| crystal | symmetry | method | result |
|---|---|---|---|
| Sc2Mg5In | Amm2, No. 38 | DFT-r2SCAN | free-carrier plasma energy without interband screening 3.60 eV; lowest of the three principal unscreened plasma energies 3.46 eV; lowest plasmon excitation energy 11.88 eV; plasmonic quality factor −ε1/ε2 at 633 nm 0.37; solar energy absorption of an opaque layer 38 %; VLT (10 nm film) 27 % |
| ScHf2AgN | P4/mmm | DFT-r2SCAN | DOS at the Fermi level 0.35 per eV per atom |
| YTaC2 | Pnma | DFT-r2SCAN | free-carrier plasma energy without interband screening 2.86 eV; lowest of the three principal unscreened plasma energies 2.35 eV; lowest plasmon excitation energy 17.34 eV; solar energy absorption of an opaque layer 55 %; VLT (10 nm film) 30 %; width of the hyperbolic frequency range 0.00 eV |
| La2ZrO5 | Pnma, No. 62 | r2SCAN shifted to the HSE06 gap | direct absorption onset at α = 1 μm⁻¹ 5.40 eV; calculated optical absorption onset relative to Eg 0.19 eV; direct absorption onset at α = 10 μm⁻¹ 5.94 eV; 589 nm absorption coefficient due to k-conserving transitions 0.00 per μm; ideal solar cell efficiency for a 0.5 μm thick absorber with direct absorption only 0.0 % |
| Pd2PtZn2 | Cmmm, No. 65 | DFT-r2SCAN | plasma frequency 6.29 eV; √⟨v_F²⟩ 9.45 ×10⁵ m/s; electrical resistivity times electron MFP 12.1 ×10⁻¹⁶ Ω m²; plasma frequency along the direction where it is lowest 6.22 eV; maximum plasma frequency 6.44 eV; product of resistivity and electron mean free path along the most favourable axis 11.2 ×10⁻¹⁶ Ω m² |
| NaZn4AsP2 | R-3m, No. 166 | r2SCAN shifted to the HSE06 gap | ordinary-ray index of refraction at a wavelength of 589 nm 4.08; refractive index along the c axis at 589 nm 3.63 |
| CoC34O4 | R-3m, No. 166 | r2SCAN+rVV10 | hole eff. mass (ab plane) 1.6 m0; hole eff. mass (c direction) 0.90 m0 |
| La5PdGe2 | Pbam, No. 55 | DFT-r2SCAN | mean atomic volume 29.7 Å3/atom |
| Ni2IrSb | P4/mmm | DFT-r2SCAN | imaginary part of the dielectric constant due to interband transitions at 3 eV 15; imaginary part of the dielectric constant due to interband transitions at 5 eV 8.3 |
| Ba5Pd2Bi | I4/mcm | DFT-r2SCAN | d ln M/d ln V 2.27; bulk modulus B 23.9 GPa |
| Ca2RuPt3Ge4 | P-4m2 | DFT-r2SCAN | imaginary part of the dielectric constant due to interband transitions at 3 eV 8.7; imaginary part of the dielectric constant due to interband transitions at 5 eV 6.7 |
| Sc3HfPd4 | R-3m, No. 166 | DFT-r2SCAN | wavelength of the dip in reflectivity 440 nm; reflectivity at the bottom of the spectral dip 21 % |
| Y3Ni7Zn2 | R-3m, No. 166 | DFT-r2SCAN | per-atom electron population of the occupied Y(4d) states 2.4; Y 4d-band center vs. EF (occupied states) -2.54 eV; per-atom electron population of the occupied Ni(3d) states 8.9; Ni 3d-band center vs. EF (occupied states) -1.89 eV; per-atom electron population of the occupied Zn(3d) states 9.9; Zn 3d-band center vs. EF (occupied states) -7.53 eV |
| Mg3AgAu12 | P4/mmm, No. 123 | DFT-r2SCAN | imaginary part of the dielectric constant due to interband transitions at 3 eV 8.7; imaginary part of the dielectric constant due to interband transitions at 5 eV 4.2 |
| La3MgAl8 | R3m, No. 160 | DFT-r2SCAN | volume-normalized absorption cross section of a small nanosphere in water (400–700 nm) 11 μm²/μm³; volume-normalized absorption cross section of a small nanosphere in water (700–1350 nm) 3.5 μm²/μm³ |
| Sc6PdSb2 | P-62m, No. 189 | DFT-r2SCAN | nearest-neighbour Sc–Pd distance 2.72 Å; nearest-neighbour Sc–Sb distance 2.99 Å |